Simulation summary

Task: estimate the r²SCAN result for Al_Zr–F_O in baddeleyite (O2Zr).
Answer: E_rel (lowest found at r = 3.61 Å, q = 0, zero at the nearest pair) 0.48 eV, E_rel (lowest found at r = 3.75 Å, q = 0, zero at the nearest pair) 0.48 eV, E_rel (lowest found at r = 3.96 Å, q = 0, zero at the nearest pair) 0.45 eV, E_rel (lowest found at r = 4.31 Å, q = 0, zero at the nearest pair) 0.40 eV, E_rel (lowest found at r = 4.57 Å, q = 0, zero at the nearest pair) 0.45 eV and E_rel (lowest found at r = 4.81 Å, q = 0, zero at the nearest pair) 0.45 eV

Task: estimate the r²SCAN result for F_O–N_O in O4SiZr (I41/amd).
Answer: E_rel (lowest found at r = 3.38 Å, q = 0, zero at the nearest pair) 0.36 eV, E_rel (lowest found at r = 4.06 Å, q = 0, zero at the nearest pair) 0.21 eV, E_rel (lowest found at r = 4.16 Å, q = 0, zero at the nearest pair) 0.38 eV, E_rel (lowest found at r = 4.21 Å, q = 0, zero at the nearest pair) 0.17 eV, E_rel (lowest found at r = 4.55 Å, q = 0, zero at the nearest pair) 0.37 eV and E_rel (lowest found at r = 4.92 Å, q = 0, zero at the nearest pair) 0.34 eV

Task: estimate the r²SCAN result for Ca_Ga–Si_Ga in beta-Ga2O3 (C2/m).
Answer: E_rel (lowest found at r = 4.47 Å, q = 0, zero at the nearest pair) 0.31 eV

Task: estimate the r²SCAN result for Al_Si–Ge_Si in c-Si.
Answer: E_rel (lowest found at r = 3.85 Å, q = -1, zero at the nearest pair) 0.08 eV, E_rel (lowest found at r = 4.52 Å, q = -1, zero at the nearest pair) 0.06 eV and E_rel (lowest found at r = 5.45 Å, q = -1, zero at the nearest pair) 0.06 eV

Task: estimate the r²SCAN result for F_N–Li_Ga in wurtzite GaN.
Answer: E_rel (lowest found at r = 3.23 Å, q = 0, zero at the nearest pair) 1.08 eV, E_rel (lowest found at r = 3.73 Å, q = 0, zero at the nearest pair) 1.32 eV, E_rel (lowest found at r = 3.74 Å, q = 0, zero at the nearest pair) 1.33 eV and E_rel (lowest found at r = 4.54 Å, q = 0, zero at the nearest pair) 1.36 eV

Task: estimate the r²SCAN result for F_C–Ti_Si in 4H-CSi (P63mc).
Answer: E_rel (lowest found at r = 3.61 Å, q = +3, zero at the nearest pair) 0.68 eV

Q: What does r²SCAN give for Be_B–Si_B in BN (F-43m)?
A: The E_rel (lowest found at r = 3.61 Å, q = 0, zero at the nearest pair) is 0.26 eV.

Task: estimate the r²SCAN result for Ga_Zn–V_O in wurtzite OZn (P63mc).
Answer: E_rel (lowest found at r = 3.23 Å, q = +3, zero at the nearest pair) -0.31 eV, E_rel (lowest found at r = 3.79 Å, q = +3, zero at the nearest pair) -0.47 eV and E_rel (lowest found at r = 4.57 Å, q = +3, zero at the nearest pair) -0.50 eV

Q: What does r²SCAN give for Be_B–Si_As in cubic AsB?
A: The E_rel (lowest found at r = 3.97 Å, q = -2, zero at the nearest pair) is -0.84 eV.

Q: What does r²SCAN give for Mg_Al–N_O in θ-Al2O3 (C2/m)?
A: The E_rel (lowest found at r = 3.5 Å, q = -2, zero at the nearest pair) is -0.49 eV and the E_rel (lowest found at r = 4.37 Å, q = -2, zero at the nearest pair) is -0.64 eV.

Q: What does r²SCAN give for F_O–Sc_Hf in monoclinic HfO2 (P21/c)?
A: The E_rel (lowest found at r = 4.87 Å, q = 0, zero at the nearest pair) is 0.33 eV and the E_rel (lowest found at r = 4.98 Å, q = 0, zero at the nearest pair) is 0.35 eV.

Task: estimate the r²SCAN result for B_Ge–C_Si in zinc-blende Si0.5Ge0.5 (F-43m) (ordered arrangement of the alloy atoms) (remark: B_Ge–C_Si(-1) can rearrange into a lower defect).
Answer: E_rel (lowest found at r = 4.6 Å, q = -1, zero at the nearest pair) -0.63 eV